Formula & Space group & Theory & Energy of formation [eV per atom] \\
\hline
MoReS$_2$Te$_2$ & P$\bar{6}$m2, No. 187 & PBE+D3(BJ) & -0.4 \\
ordered SnS$_{1.75}$Se$_{0.25}$ & R3m, No. 160 & PET-MAD-S 1.6 (machine-learned potential) & -0.5 \\